DFT results

| Crystal | Symmetry | Functional | Result |
|---|---|---|---|
| Na2PtTeO6 | P-31c | r²SCAN | mean phonon frequency (Na) 204 cm-1; mean phonon frequency (Pt) 202 cm-1; mean phonon frequency (Te) 249 cm-1; mean phonon frequency (O) 472 cm-1 |
| LaNiIn | P-62m | r²SCAN | mean phonon frequency (La) 93 cm-1; mean phonon frequency (Ni) 107 cm-1; mean phonon frequency (In) 107 cm-1 |
| chalcopyrite BeSnN2 | - | r²SCAN | mean phonon frequency (Be) 560 cm-1; mean phonon frequency (Sn) 195 cm-1; mean phonon frequency (N) 561 cm-1 |
| luzonite-type In3GaAs4 | P-43m | r2SCAN+rVV10 | mean phonon frequency 155 cm-1; Debye temperature of the mean phonon frequency 297 K; widest phonon gap 0 cm-1; zero point energy 28.8 meV/atom; isochoric specific heat at 298 K 0.264 J/(g K) |
| TbPS | Pnma | r²SCAN | mean phonon frequency (Tb) 114 cm-1; mean phonon frequency (P) 270 cm-1; mean phonon frequency (S) 256 cm-1 |
| Ba3CaIrO6 | R-3c | r²SCAN | mean phonon frequency 264 cm-1; Debye temperature of the mean phonon frequency 506 K; widest phonon gap 20 cm-1; zero point energy 49.0 meV/atom; isochoric specific heat at 298 K 0.316 J/(g K) |
| Sr3Pd2O6 | C2/c | r²SCAN | mean phonon frequency (Sr) 142 cm-1; mean phonon frequency (Pd) 230 cm-1; mean phonon frequency (O) 403 cm-1 |
| CaCrF4 | I4/mcm | r2SCAN+U | mean phonon frequency (Ca) 229 cm-1; mean phonon frequency (Cr) 238 cm-1; mean phonon frequency (F) 282 cm-1 |
| EuZrS3 | Pnma | r²SCAN | mean phonon frequency 181 cm-1; Debye temperature of the mean phonon frequency 346 K; widest phonon gap 14 cm-1; zero point energy 33.6 meV/atom; isochoric specific heat at 298 K 0.341 J/(g K) |
| CuSnSbS4 | Imma | r²SCAN | mean phonon frequency 172 cm-1; Debye temperature of the mean phonon frequency 331 K; widest phonon gap 0 cm-1; zero point energy 32.1 meV/atom; isochoric specific heat at 298 K 0.377 J/(g K) |
| TaF5 | Pnma | r2SCAN+rVV10 | mean phonon frequency (Ta) 179 cm-1; mean phonon frequency (F) 326 cm-1 |
| OsF6 | Pnma | r2SCAN+rVV10 | mean phonon frequency (Os) 196 cm-1; mean phonon frequency (F) 324 cm-1 |